Calculations on α-Ho2Si2O7 with DFT (r2SCAN) yield an effective mass of holes at 11° to the ac-plane normal of 7.7 m_e and an effective hole mass along a direction 10° from the a axis of 18 m_e.
With DFT (r2SCAN), we obtain for monoclinic Ba2PbF8 [Cm] a hole eff. mass (6° from [10−1]) of 11 m_e and a hole eff. mass (22° from [101]) of 45 m_e.
Calculations on monoclinic BiBr3 (bismuth bromide) [C2/m] with r²SCAN+rVV10 yield a hole eff. mass (5° from [101]) of 1.3 m_e, a hole effective mass along the b axis of 2.7 m_e and a hole eff. mass (2° from [10−1]) of 3.1 m_e.
Calculations on K3PtH5 [P4/mbm] with DFT (r2SCAN) yield a valence-band hole effective mass within the ab plane of 2.1 m_e and a c-axis hole effective mass of 2.3 m_e.
With DFT (r2SCAN), we obtain for hexagonal BaZn3In2O7 [P63mc] a valence-band hole effective mass within the ab plane of 1.9 m_e and a c-axis hole effective mass of 44 m_e.
With r²SCAN+rVV10, we obtain for C10H8Cl3N3OS [P-1] an a-axis hole mass m_h,a of 2.7 m_e and a hole eff. mass (13° from [01−1]) of 26 m_e.
Calculations on Hg3Tl2S2 [Cmmm] with r²SCAN+rVV10 yield a hole effective mass along the b axis of 0.33 m_e, a c-axis hole effective mass of 0.49 m_e and an a-axis hole mass m_h,a of 0.57 m_e.
Calculations on rhombohedral CoIrF6 [R-3] with r²SCAN+U yield a valence-band hole effective mass within the ab plane of 14 m_e and a c-axis hole effective mass of 22 m_e.
With r²SCAN+U, we obtain for triclinic NaTiSi2O6 a valence-band hole effective mass at an angle of 12° to c of 22 m_e.
Calculations on triclinic C16H38I2N4O2 [P-1] with r²SCAN+rVV10 yield a m*_h (∥ [10−1]) of 1.6 m_e.
Calculations on monoclinic LuBiO4 [P2/c] with DFT (r2SCAN) yield an effective hole mass along a direction 28° from the a axis of 1.6 m_e, a hole eff. mass (28° from ab-plane normal) of 3.0 m_e and a hole effective mass along the b axis of 10 m_e.
Calculations on orthorhombic GeTe (germanium telluride) [Cmcm] with r²SCAN+rVV10 yield a c-axis hole effective mass of 0.045 m_e, an a-axis hole mass m_h,a of 0.058 m_e and a hole effective mass along the b axis of 1.8 m_e. Measurements on GeTe (R3m) find a hole mass of 0.3 m_e (2e+20 carriers per cm³, density-of-states).